We ran r2SCAN+rVV10 on WN(10-10) grown on MgSe(100) and found that its shortest interatomic distance across the interface is 3.19 Å and its interfacial dipole is 0.0194 eV.
We ran r2SCAN+rVV10 on Cu3TaTe4(100) grown on ZnAl2O4(100), lattice match 2 and found that its shortest interatomic distance across the interface is 1.98 Å and its interfacial dipole is -1.26 eV.
We ran r2SCAN+rVV10 on Hf(10-10) grown on LiO(10-10), lattice match 2 and found that its shortest interatomic distance across the interface is 1.92 Å and its interfacial dipole is 2.63 eV.
When NbPd3(101) grown on TaON(100) is calculated with r2SCAN+rVV10, the shortest interatomic distance across the interface is 2.00 Å and the interfacial dipole is -0.457 eV.
When Ni2Si(001) grown on CuInTe2(110) is calculated with r2SCAN+rVV10, the shortest interatomic distance across the interface is 2.30 Å and the interfacial dipole is 0.138 eV.
When RaF2(111) grown on Si(111) is calculated with r2SCAN+rVV10, the shortest interatomic distance across the interface is 1.66 Å.
We ran r2SCAN+rVV10 on R-3m Bi3Se4(0001) on Fm-3m PbSe(111) and found that its shortest interatomic distance across the interface is 3.35 Å and its interfacial dipole is 0.471 eV.
We ran r2SCAN+rVV10 on hexagonal NbN(10-12) grown on Cu2ZnSnSe4(001), lattice match 4 and found that its shortest interatomic distance across the interface is 2.53 Å and its interfacial dipole is -1.21 eV.